Simulation summary

- orthorhombic Si2 Ta1 Zr3 (Fmm2), neutral missing Si atom, 36-atom cell, from the pure elements: HSE (remark: doubtful: it includes the strain energy of another functional's geometry) E_f 4.11 eV
- rhombohedral Ca2 La1 O6 Ta1 (R3̄), neutral La-on-Ca antisite defect, 30-atom cell, from the pure elements: SevenNet-l3i5 (machine-learned potential) E_f 0.11 eV
- monoclinic Al3 Ga1 In4 N8 (Cm), neutral Ga-on-Al antisite defect (site 1 of 3), 32-atom cell, from the pure elements: rVV10 (remark: doubtful: it includes the strain energy of another functional's geometry) E_f 2.07 eV
- monoclinic Al2 Ga3 Sr3 (P2₁/m), neutral interstitial Sr, 32-atom cell, from the pure elements: GGA-PBEsol E_f 2.40 eV